Calculated properties

formula & symmetry & system & functional & remark & result \\
\hline
trigonal VWTiC$_{3}$ & #156 & - & PBEsol & - & cell volume per atom 9.6 Å³/atom \\
monoclinic ZnHg$_{2}$MgO$_{4}$ & #8 & - & PBEsol & - & maximum zone-centre vibrational frequency of the computational cell 540.9 cm^-1 \\
tetragonal AcNaPH & #129 & - & r2SCAN & - & calculated E$_{gap}$ 1.50 eV \\
ZrPdNiGa & F-43m & on the lattice of ZrPdNiSn & PBEsol & - & electronic DOS in a window of about ±0.2 eV centered on the Fermi energy 0.770 states/eV per atom; average electron speed at the Fermi level 3.567 10⁵ m/s; maximum spin magnetic moment on a single atom 0.000 Bohr magnetons \\
orthorhombic Mn$_{2}$Ba$_{3}$O$_{5}$ & #71 & on the lattice of Ba3Cu2O5 & PBEsol & without LO-TO splitting & highest-frequency Γ mode without LO–TO splitting 538 cm^-1 \\
orthorhombic GaMn & #63 & +3.6% shear strain between [100] and [010] & HISS & - & electronic DOS in a window of about ±0.2 eV centered on the Fermi energy 0.389 states/eV per atom; spin polarization P close to the Fermi level -40.54 %; maximum spin magnetic moment on a single atom 4.326 Bohr magnetons; E$_{strained}$ − E$_{unstrained}$ 1.402 meV per atom; shear stress τ 0.687 GPa \\
HfAu2Zn & Fm-3m & - & MACE-MPA-0 (machine-learned potential) & - & formation enthalpy -0.43 eV/atom \\
SrY3Zn2 & P4/mmm & - & PET-OMAD-S (machine-learned potential) & - & lowest optical phonon frequency at Γ (imaginary shown as negative) 54.09 cm^-1 \\
RbC2N2Br & C2/m & - & PBEsol & - & minimum first-shell distance around Br 2.098 Å; distance from Br to its farthest first-shell neighbor 2.098 Å \\
trigonal Pt$_{2}$TiLaGe$_{2}$ & #164 & on the lattice of LaScPt2Ge2 & PBEsol & - & phonon-limited in-plane resistivity ρ$_{ab}$ at room temperature 60.86 μΩ cm; c-axis resistivity due to electron-phonon scattering at room temperature 52.43 μΩ cm; electron-phonon mass enhancement parameter λ 0.458; conduction-electron mean free path at room temperature 3.863 nm \\
orthorhombic ZnAgSr & #44 & - & AM05 & - & electronic DOS in a window of about ±0.2 eV centered on the Fermi energy 0.595 states/eV per atom \\
tetragonal Zn$_{2}$Cd$_{4}$Ca & #139 & - & HISS & - & calculated E$_{gap}$ 0.00 eV \\
Na2ThCl6 & P-31m & - & vdW-DF2 & - & cell volume per atom 29.4 Å³/atom \\
triclinic ZnBeSi$_{2}$Sb$_{3}$P & #1 & - & r2SCAN & - & lattice parameter along the a axis 5.747 Å; b lattice parameter 5.775 Å; cell length c 6.976 Å; ρ$_{calc}$ 4.621 g cm⁻³; mean NN distance 2.347 Å \\
orthorhombic ordered Sn$_{0.5}$Si$_{0.5}$O$_{2}$ & #65 & -4.5% biaxial strain in the (001) plane, other dimensions held & LDA & - & E$_{strained}$ − E$_{unstrained}$ 78.13 meV per atom; average in-plane stress (σ$_{xx}$ + σ$_{yy}$)/2 (tensile > 0) -31.66 GPa \\
Na2HfTeO6 & R-3 & - & PBEsol & - & cell volume per atom 11.9 Å³/atom \\
monoclinic AgKCsSb & #11 & -3.6% biaxial strain in the (001) plane & HSE06 & - & lattice parameter along the a axis 6.362 Å; b lattice parameter 6.258 Å; cell length c 7.904 Å; ρ$_{calc}$ 4.408 g cm⁻³; mean NN distance 3.184 Å; minimum first-shell distance around Cs 3.742 Å \\
tetragonal WTiK$_{2}$N$_{4}$ & #82 & - & PBEsol & - & cell volume per atom 17.2 Å³/atom \\
orthorhombic NiNb$_{4}$ & #69 & at 12 GPa & LDA & - & cell volume per atom 15.0 Å³/atom \\
monoclinic HfPbO$_{3}$ & #11 & - & r2SCAN & - & VRH shear modulus G 52.50 GPa; VRH Young's modulus 131.2 GPa; isotropic Poisson ratio (VRH) 0.250; aggregate compressional wave velocity V$_{P}$ 4.032 km/s; polycrystalline shear wave velocity 2.329 km/s \\
trigonal Be$_{2}$LiNaAs$_{2}$ & #164 & - & PBEsol & - & orientationally averaged effective hole mass (harmonic average) 0.352 mₑ; VRH shear modulus G 36.67 GPa; VRH Young's modulus 87.68 GPa; elastic stiffness coefficient c$_{11}$ 174.6 GPa; elastic stiffness coefficient c$_{12}$ 40.76 GPa \\
Nb4N2SnS & P-6m2 & - & TM & - & cell volume per atom 14.5 Å³/atom \\
trigonal GaSiO$_{3}$ & #162 & +1.5% shear strain between [0001] and [11-20] & r2SCAN+D4 & without LO-TO splitting & highest-frequency Γ mode without LO–TO splitting 835 cm^-1 \\
cubic AlIrZrMg & #216 & - & LDA & - & effective mass of electrons 1.20 mₑ \\
orthorhombic ZnHg$_{2}$PbS$_{4}$ & #25 & - & optB88-vdW & - & cell volume per atom 27.0 Å³/atom \\
Mg3ZnO4 & Cmmm & -1% biaxial strain in the (001) plane & PET-MAD-S 1.6 (machine-learned potential) & - & average lattice thermal conductivity at room temperature 20.25 W/m·K; isotopically pure lattice thermal conductivity κ$_{pure}$ at room temperature, averaged over x, y and z 21.24 W/m·K \\
tetragonal In$_{2}$B$_{2}$P$_{3}$As & #115 & - & HSE06 & without LO-TO splitting & highest-frequency Γ mode without LO–TO splitting 679 cm^-1 \\
trigonal Ca$_{2}$SrF$_{6}$ & #162 & +1.6% biaxial strain in the (0001) plane & GLLB-SC & - & calculated minimum direct energy gap 12.66 eV \\
monoclinic Ca$_{3}$Ba$_{3}$Se$_{5}$S & #8 & - & r2SCAN-L & - & cell volume per atom 30.2 Å³/atom \\
tetragonal CuTaTi$_{2}$ & #123 & - & optB88-vdW & - & electronic DOS in a window of about ±0.2 eV centered on the Fermi energy 1.269 states/eV per atom; average electron speed at the Fermi level 3.066 10⁵ m/s \\
triclinic GePb$_{3}$SiC$_{4}$Sn & #1 & - & r2SCAN & - & average distance between Pb and its 3 nearest neighbours 2.336 Å \\
cubic PtCa$_{4}$ & #221 & - & SCAN+rVV10 & - & formation enthalpy -0.51 eV/atom \\